Simulation summary

[B2GP-PLYP-D3(BJ)//ωB97X-D3(BJ)] the gas-phase dissociation AlHI2 → AlHI + I (remark: not checked against measurements): bond dissociation energy at 0 K = 3.46 eV
[B2GP-PLYP-D3(BJ)//ωB97X-D3(BJ)] the gas-phase dissociation CrBr3 → CrBr2 + Br (remark: not checked against measurements): bond dissociation energy at 0 K = 2.31 eV